Calculated properties

* bond scission in Ta(CH₃)₃Cl₂* to give Ta(CH₃)₂Cl₂* and CH₃* on Al-terminated Al₃Ta(110) with a pre-existing H adlayer of 17.2 atoms per nm², cell cross-section 1.4 nm^2: r2SCAN+rVV10//rev-vdW-DF2 (remark: the same calculation in rev-vdW-DF2 missed its lab check on clean surfaces' barriers; the surface itself rearranges; the layer rearranges into a higher form than its reference, and a lower one may exist; the search may have missed a lower arrangement of the layer; may include a further rebuilding of the surface; only an estimate, as no saddle converged; DFT didn't follow the whole path) barrier height from the adsorbed reactant to the transition state 1.14 eV